Calculated properties

Q: What does LDA give for an antiparallel bilayer of GaSe-type AlS on HfS2 sliding from AbC AccA to AbC BaaB stacking (sites lettered from the bottom, anions in capitals, strained to a common lattice) (remark: not checked against measurements)?
A: The peak interlayer shear stress (out of AbC AccA stacking) is 415 MPa.

Task: estimate the HSE06 result for Mg on Sc's site next to Mg on Sc's site in cubic Sc2O3 [Ia-3] (in its lowest form at each charge) (remark: the pair may not be bound; not checked against measurements).
Answer: change in formation energy at a hydrostatic volume change of -1.5% (charge -2, Fermi level at the valence band top) -13 meV, change in formation energy at a hydrostatic volume change of +1.5% (charge -2, Fermi level at the valence band top) 2 meV, change in formation energy at -2% biaxial strain in the (001) plane in the most favourable orientation (charge -2, Fermi level at the valence band top) -180 meV, change in formation energy at +2% biaxial strain in the (001) plane in the most favourable orientation (charge -2, Fermi level at the valence band top) -211 meV, change in formation energy at -1% strain under uniaxial stress along [110] in the most favourable orientation (charge -2, Fermi level at the valence band top) -44 meV and change in formation energy at +1% strain under uniaxial stress along [110] in the most favourable orientation (charge -2, Fermi level at the valence band top) -43 meV

Q: What does r2SCAN+rVV10 give for the band of the Si-O stretch of OH bonded to Ga and Si (one mode per cell) at the reacting site after the step O-SiMe3* + GaMe3 → O-GaMe2* + SiMe4 (earlier: SiMe3(NMe2) binds at O-H and loses NMe2 as HNMe2) on α-cristobalite SiO2(101) with 4.9 single silanols per nm² (1.6 nm² cell) (remark: not checked against measurements; the product may have lower forms)?
A: The infrared intensity (per cell, field normal to the surface) is 46 km/mol.

Q: What does r2SCAN+rVV10 give for a surface Hf atom (bonded to 4 O and 2 F, and to Cl of the adsorbate; 1.1 Å below the adsorbate-free surface's top heavy atom) beside intact adsorbed ZrCl4 on surface-fluorinated monoclinic HfO2(001) bearing 7.6 bridging fluorine atoms per square nanometer (adsorption density 0.95 nm⁻²) (remark: one of several forms of this termination; the surface is metastable, as it has a lower form)?
A: The shortest bond length Hf-O is 1.99 Å, the longest bond length Hf-O is 2.24 Å, the shortest bond length Hf-F is 2.08 Å, the longest bond length Hf-F is 2.17 Å and the bond length Hf-Cl (to the adsorbate) is 2.62 Å.